Simulation summary

Within r2SCAN, a neutral Ti vacancy in Ti8Mo2Ir [C2/m] (site 4i at 0.36 0 0.77, Ti-rich) is found to have an unrelaxed defect formation energy of 2.17 eV and a change in total magnetic moment of 0.0 μ_B.

The (100) surface of C15 Laves phase BaPd2 [Fd-3m] (ending in half a plane of Pd over Ba) was studied in r2SCAN, where its workfunction equals 2.8 eV.

a CsCl-type HfRh(100) slab (a half layer of Rh termination above Hf) was studied in r2SCAN, where its directionally averaged tensile surface stress equals 1.7 N/m.

Within r²SCAN+U+rVV10, a Cs3Cr2Cl9(0001) slab [P6_3/mmc, #194] (Cs termination above 3 Cl) is found to have a directionally averaged tensile surface stress of 0.1 N/m.